{"formula": "charge-compensated Ga/Sc co-doped polar orthorhombic Hf0.5Zr0.5O2 (Pca2_1) with Ga on 6.25% and Sc on 6.25% of cation sites and vacancies on 3.12% of O sites", "case": "stress-free, one quasi-random Hf14Zr14Ga2Sc2O62 cell", "xc": "r²SCAN+rVV10", "remark": "a more distorted form of the stress-free polar phase is lower", "CN_eff(Sc)": 5.7, "mean bond length of scandium atoms [Å]": 2.096, "CN_eff(O)": 3.3, "mean bond length of oxygen atoms [Å]": 2.115}
{"formula": "monoclinic ZrO2, space group P21/c, doped with scandium (6.25% of cation sites) and containing 1.56% compensating oxygen vacancies", "case": "clamped to the polar phase's (111) plane at 0% biaxial strain, in its own lowest orientation, one quasi-random Zr30Sc2O63 cell", "xc": "r²SCAN+rVV10", "remark": "the monoclinic phase is strongly distorted", "CN_eff(Sc)": 5.8, "mean bond length of scandium atoms [Å]": 2.119, "CN_eff(Zr)": 6.2, "mean bond length of zirconium atoms [Å]": 2.130, "CN_eff(O)": 3.2, "mean bond length of oxygen atoms [Å]": 2.132}